{"compound": "cubic Rb2HgSe", "space_group": "No. 225", "system": "cell parameters taken from Cs2HgSe", "method": "evGW0@r2SCAN", "theoretical band gap [eV]": 2.96}
{"compound": "Li2CaI4", "space_group": "Cmmm", "method": "LDA", "theoretical band gap [eV]": 3.67}
{"compound": "monoclinic GeSi5", "space_group": "No. 12", "system": "cell parameters taken from SnSi5", "method": "HSE06", "theoretical band gap [eV]": 1.18}
{"compound": "tetragonal Cs2HfBr5I", "space_group": "No. 107", "system": "uniaxial strain ∥ [110]: -1%", "method": "r2SCANh", "theoretical band gap [eV]": 3.77}